amorphous SiO2 with 4.1 OH per 100 Å² of surface, reaction O-H* + Ru(tmm)(CO)3 → O-Ru(CO)3(tmm·H)* (Ru(tmm)(CO)3 = tricarbonyl(trimethylenemethane)ruthenium) at a full inhibitor layer of 1,3-diisopropylimidazol-2-ylidene (bound by IiPr + H* → C9H17N2*; 0.7 per nm²), lateral cell area: 1.45 nm² | r²SCAN+rVV10 (remark: one patch of a glass that a learned potential made; the slab has a lower form) | Bader charge of the reacting O atom at the transition state -1.47 e | Bader charge of the reacting H atom at the transition state 0.60 e | Bader charge of the reacting Ru atom at the transition state 0.95 e | Bader charge of the reacting C atom at the transition state -0.17 e
amorphous HfO2 with 6.7 OH per 100 Å² of surface, reaction [C5H9O2]* + HfCl4 → Cl* + [C5H9O2]HfCl3* at a full inhibitor layer of pivalic acid (bound by tBuCOOH + OH* → C5H9O2* + H2O; 3.3 per nm²), lateral cell area: 1.19 nm² | r²SCAN+rVV10 (remark: one patch of a glass that a learned potential made) | Bader charge of the reacting O atom at the transition state -1.30 e | Bader charge of the reacting Cl atom at the transition state -0.67 e